Calculations on interstitial Be in RbZnP [P63/mmc] with r2SCAN, against HSE06's band edges yield a deepest defect level measured from the nearest band edge of 0.41 eV.
With r²SCAN, we obtain for Zr₃Si₂₁N₃₂ [P-6, No. 174] a total magnetic moment per atom of 0.00 μ_B/atom.
With HSE, we obtain for WS₂ [P-62c, No. 190] a calculated Eg^dir of 1.92 eV. In the lab, WS2 (phase not stated) shows a smallest direct gap of 1.93 eV (single crystal, 5 K, exciton transition at K point, optical absorption).
With r²SCAN, we obtain for Sc₃Cu₂ZnN [Fd-3m, No. 227] a formation enthalpy of -0.83 eV atom⁻¹.
Calculations on TaW₂C₂N [Amm2, No. 38] (treated as non-magnetic) with r²SCAN yield a formation enthalpy of -0.53 eV atom⁻¹.
With r²SCAN, we obtain for the (110) surface of CaAl2ON2 [Cmc21] a γ_surf of 1.50 J m-2.
With HSE, we obtain for Ca4SbSe3 [Immm] a calculated band gap of 0.81 eV.
Calculations on GaGeH₃CO₃ [P-1, No. 2] with HSE yield a calculated band gap of 5.29 eV.
Calculations on AlRhO₃ [R3c, No. 161] with r²SCAN yield an E_hull (compound itself excluded from the hull) of 45 meV per atom.
With r²SCAN, we obtain for Al8NbMo3N16H8 [P63/mmc] a shear modulus G of 55 GPa and an E of 135 GPa.
With r²SCAN, we obtain for Cu₆GeMoS₈ [F-43m, No. 216] an electronic dielectric permittivity εel (r2SCAN meta-GGA) of 17.92.
Calculations on Mg₂RuSi₂ [C2/m, No. 12] with r²SCAN yield a D_calc of 4.08 g/cm^3, an E_hull (compound itself excluded from the hull) of 30 meV per atom, a crystal binding energy relative to isolated atoms of 4.18 eV atom⁻¹ and a N(EF) of 0.36 per eV per atom.
Calculations on RbAg2Se2 [P4/mmm] with GGA-PBEsol yield a D_calc of 6.16 g/cm^3, an E_hull (compound itself excluded from the hull) of 28 meV per atom and a N(EF) of 0.32 per eV per atom.
Calculations on Ti₆N₅ [C2/m, No. 12] with r²SCAN yield a bulk modulus K of 247 GPa.
With r2SCAN+rVV10, we obtain for Tl₆SiCS₇ [R3, No. 146] a calculated Eg^dir of 1.40 eV.
With r²SCAN, we obtain for Ti₇Ta₂O₇N₂ [Amm2, No. 38] a bulk modulus K of 244 GPa.